r2SCAN+U gives FeMgO₃ in R3̄, rhombohedral a modulus of rigidity (G) of 86.2 GPa, an elastic modulus of 220 GPa, a Poisson's coefficient ν of 0.28, a ρ_calc of 4.26 g/cm^3, a bulk modulus B of 164 GPa and an AU of 0.14.
DFT-r2SCAN gives AlGeZr₂ in P2₁/m, monoclinic a modulus of rigidity (G) of 75.4 GPa, an elastic modulus of 188 GPa, a Poisson's coefficient ν of 0.25, a ρ_calc of 6.08 g/cm^3, a bulk modulus B of 124 GPa and an AU of 0.89.
DFT-r2SCAN predicts that HfRu₂Y in P4/mmm, tetragonal has a modulus of rigidity (G) of 75.3 GPa, an elastic modulus of 195 GPa, a Poisson's coefficient ν of 0.29, a ρ_calc of 10.8 g/cm^3, a bulk modulus B of 158 GPa and an AU of 0.40.
DFT-r2SCAN predicts that AuPt₂Ti₂ in P4/mbm, tetragonal has a modulus of rigidity (G) of 44.5 GPa, an elastic modulus of 123 GPa, a Poisson's coefficient ν of 0.39, a ρ_calc of 13.9 g/cm^3, a bulk modulus B of 182 GPa and an AU of 2.0.
r2SCAN+rVV10 gives InGe6Te8 in R-3 a modulus of rigidity (G) of 9.4 GPa, an elastic modulus of 25.0 GPa, a Poisson's coefficient ν of 0.32, a ρ_calc of 5.71 g/cm^3, a bulk modulus B of 19.8 GPa and an AU of 3.0.
DFT-r2SCAN predicts that CaO₈Ru₂Sr in P3̄m1, trigonal has a modulus of rigidity (G) of 11.4 GPa, an elastic modulus of 32.0 GPa, a Poisson's coefficient ν of 0.40, a ρ_calc of 3.59 g/cm^3, a bulk modulus B of 55.1 GPa and an AU of 2.2.
r2SCAN+U gives BaMn(SeO4)2 in R-3 a modulus of rigidity (G) of 27.8 GPa, an elastic modulus of 70.6 GPa, a Poisson's coefficient ν of 0.27, a ρ_calc of 4.65 g/cm^3, a bulk modulus B of 49.5 GPa and an AU of 1.1.
r2SCAN+U gives AgV2(P2O7)2 in P-1 a modulus of rigidity (G) of 40.9 GPa, an elastic modulus of 105 GPa, a Poisson's coefficient ν of 0.28, a ρ_calc of 3.61 g/cm^3, a bulk modulus B of 71.2 GPa and an AU of 2.7.
DFT-r2SCAN gives BaMg4Ga2 in Cmmm a modulus of rigidity (G) of 28.2 GPa, an elastic modulus of 68.5 GPa, a Poisson's coefficient ν of 0.22, a ρ_calc of 3.56 g/cm^3, a bulk modulus B of 39.9 GPa and an AU of 0.82.
DFT-r2SCAN predicts that YTi2 in Cmcm has a modulus of rigidity (G) of 37.5 GPa, an elastic modulus of 93.8 GPa, a Poisson's coefficient ν of 0.25, a ρ_calc of 4.53 g/cm^3, a bulk modulus B of 62.7 GPa and an AU of 0.14.
r2SCAN+rVV10 gives Bi₃La₇N₂ in I4/mmm, tetragonal a modulus of rigidity (G) of 31.6 GPa, an elastic modulus of 81.4 GPa, a Poisson's coefficient ν of 0.29, a ρ_calc of 7.88 g/cm^3, a bulk modulus B of 64.1 GPa and an AU of 0.32.
DFT-r2SCAN gives CaNiCu in Imma a modulus of rigidity (G) of 36.8 GPa, an elastic modulus of 96.9 GPa, a Poisson's coefficient ν of 0.32, a ρ_calc of 5.67 g/cm^3, a bulk modulus B of 87.7 GPa and an AU of 0.28.
DFT-r2SCAN gives MnRu2Ir5 in I4/mmm a modulus of rigidity (G) of 202 GPa, an elastic modulus of 500 GPa, a Poisson's coefficient ν of 0.24, a ρ_calc of 18.2 g/cm^3, a bulk modulus B of 318 GPa and an AU of 0.26.
r2SCAN+U gives Ag₃F₇Mn in Cm, monoclinic a modulus of rigidity (G) of 13.3 GPa, an elastic modulus of 37.1 GPa, a Poisson's coefficient ν of 0.39, a ρ_calc of 5.58 g/cm^3, a bulk modulus B of 55.2 GPa and an AU of 0.82.
In experiments on In4O12Sn3 (rhombohedral, R-3), the density is 7.303 g/cm³ (calculated X-ray density, X-ray diffraction). DFT-r2SCAN predicts that In₄O₁₂Sn₃ in P1, triclinic has a modulus of rigidity (G) of 68.4 GPa, an elastic modulus of 183 GPa, a Poisson's coefficient ν of 0.33, a ρ_calc of 7.24 g/cm^3, a bulk modulus B of 183 GPa and an AU of 0.71.
DFT-r2SCAN predicts that MnN₃Zn₂ in Cmc2₁, orthorhombic has a modulus of rigidity (G) of 72.6 GPa, an elastic modulus of 191 GPa, a Poisson's coefficient ν of 0.32, a ρ_calc of 5.64 g/cm^3, a bulk modulus B of 173 GPa and an AU of 0.10.